Calculated properties

RPBE on r²SCAN geometries run on scandium trialuminide (Pm-3m), substitutional Au impurity at the Sc site, Δμ_i ≤ 0 and vacancy E_f ≥ 0 as the only bounds on the rich limits, no limits from other compounds (remark: not checked against measurements) finished: dissolution energy of Au from bulk Au (Al-rich) = 0.45 eV, dissolution energy of Au from bulk Au (Sc-rich) = 2.19 eV
r²SCAN run on TiSi2 (Fddd), Hf on Si's site, rich limits set by the pure elements or spontaneous vacancies, ignoring other compounds (remark: not checked against measurements) finished: dissolution energy of Hf from bulk Hf (Ti-rich) = 0.54 eV, dissolution energy of Hf from bulk Hf (Si-rich) = 1.33 eV